DFT results

We ran r2SCAN on ordered Hf0.5Zr0.5O2 (#7) ((010) biaxial strain, ε = +0.5%) (remark: without LO-TO splitting) and found that its top zone-centre optical mode is 759 1/cm.
When Li2FeTe2 (#115) (FM state) is calculated with r2SCAN, the net magnetization is 0.80 Bohr magnetons per atom.
We ran PBEsol on Ba2BiTaO6 (Amm2) (started as Amm2) (remark: doubtful) and found that its CBM effective mass is 7.27 m_e.
When Co4SiSb2 (#140) is calculated with PBE, the maximum local spin moment is 0.420 Bohr magnetons.
We ran PBE on IrAl2 (#123) ((001) biaxial strain, ε = +1%) and found that its density of states N(E) averaged over approximately EF ± 0.2 eV is 0.338 states/eV per atom, its mean Fermi speed is 8.132 10⁵ m/s, its E(ε) − E(0) is 2.902 meV atom⁻¹ and its average in-plane stress (tensile positive) is 2.729 GPa.
We ran PBEsol on Mg2H2SnO5 (#44) and found that its E_form is -1.84 eV atom⁻¹.
We ran PBEsol on In2Ga3P5 (R3m) (at 2 GPa) and found that its calculated bandgap is 0.85 eV. In the lab, Ga0.6In0.4P (alloy, F-43m) shows a band gap of 1.85 eV (approximate, 30-35 nm film made by In ion implantation into GaP(111) and annealing).
When Ag3CuIn4 (#25) ((001) biaxial strain, ε = +1.5%) is calculated with r2SCAN, the calculated bandgap is 0.00 eV.
We ran r2SCAN on TiMo3CN3 (#156) ((0001) biaxial strain, ε = -0.8%) and found that its strain perpendicular to the (0001) plane is 0.374 %.
We ran PBE on Pt3GeSi (#63) and found that its mean atomic volume is 15.9 Å3/atom.
When CdCoV2O7 (#46) is calculated with PBE+U, the E_form is -1.95 eV atom⁻¹.
When ordered PbS0.9Se0.1 (#12) (uniaxial strain ∥ [001]: +4.5%) is calculated with PET-OMAD-S (machine-learned potential), the E(ε) − E(0) is 6.979 meV atom⁻¹ and the applied uniaxial stress (σ > 0 for tension) is 1.989 GPa.
We ran PET-OMat-S (machine-learned potential) on La2Ag2ZnSn (#7) and found that its compression modulus is 54 GPa.
When Pb4SSeTe2 (#6) (at p = 0.5 GPa) is calculated with PBE, the mean atomic volume is 38.8 Å3/atom.
When Ti2Nb2Co5Ni (#123) (uniaxial strain ∥ [110]: +1.5%) is calculated with PBE, the net magnetization is 0.40 Bohr magnetons per atom.
We ran PBE0@PBE on GaAl2PAs2 (#119) and found that its calculated direct band gap is 2.679 eV.
When PbSi9 (#82) is calculated with GFN1-xTB (tight binding) (remark: doubtful: the gap is so narrow that the bands may be inverted), the directional harmonic mean hole mass ⟨1/mh*⟩⁻¹ is 0.289 m_e.
We ran r2SCAN on ordered AlAs0.5Sb0.5 (#156) (remark: without LO-TO splitting) and found that its top zone-centre optical mode is 361 1/cm.
When ordered Cd0.5Zn0.5O (#156) ((0001) biaxial strain, ε = +2.4%) is calculated with PBEsol (remark: without LO-TO splitting), the top zone-centre optical mode is 514 1/cm.
When Ge2N2O (#36) ((001) in-plane biaxial strain of +1.5%, no out-of-plane cell relaxation) is calculated with PBE (remark: doubtful), the directional harmonic mean hole mass ⟨1/mh*⟩⁻¹ is 1.630 m_e.
When KBiHf2O6 (#12) is calculated with r2SCAN+D3(BJ) (remark: without LO-TO splitting), the top zone-centre optical mode is 777 1/cm.
When Ga2AlP2Sb (#156) is calculated with r2SCAN+rVV10, the mean atomic volume is 22.8 Å3/atom.
When an isolated sheet of WTe2 (+0.8% equibiaxial in-plane strain) is calculated with PBE, the electron affinity χ is 3.73 eV.
When LiCuZrS3 (#63) ((001) biaxial strain, ε = +2.25%) is calculated with PBEsol, the calculated direct band gap is 0.567 eV.
When an isolated sheet of ZrPtS2Se2 is calculated with HSE06@PBE, the calculated direct band gap is 1.789 eV.
We ran PBE on Pb2ZrRuO6 (P4/mmm) and found that its E_form is -1.69 eV atom⁻¹.
When Al4TeSeS2 (P3m1) (P3m1 order with 12% unlike pairs) is calculated with PBE+D3(BJ), the E_rel (reference: P3m1 ordering, 25% unlike pairs) is -0.133 meV atom⁻¹.
When YPb3 (Pm-3m) is calculated with PBEsol (remark: doubtful), the density of states N(E) averaged over approximately EF ± 0.2 eV is 0.536 states/eV per atom.
When Ti2NbTa2C5 (#160) (uniaxial strain ∥ [1-100]: -2%) is calculated with PBEsol, the calculated bandgap is 0.00 eV.
We ran r2SCAN on PbBaZr2O6 (P4/mmm) (-2% uniaxial strain along [100]) and found that its mean atomic volume is 14.5 Å3/atom.
We ran WC on MgAuF3 (#221) and found that its Poisson's ratio νH in the Hill approximation is 0.328, its polycrystalline longitudinal elastic wave velocity vl is 4.330 km s⁻¹, its polycrystalline shear wave velocity is 2.191 km s⁻¹ and its elastic-constant Debye temperature TD is 317.4 K.
When cubic BaTiO3 (Pm-3m) is calculated with PBEsol, the orientationally averaged electronic relative permittivity εr,∞ is 6.793, the n_avg (long-wavelength limit, mean over directions) is 2.606 and the birefringence (ne − no) is 0.000. When it is measured, the refractive index is 2.4 (cubic perovskite, single crystal). When BaTiO3 (P4mm) is measured, the electronic permittivity is 5.8 (from n squared) and the size of the birefringence is 0.07 (single crystal).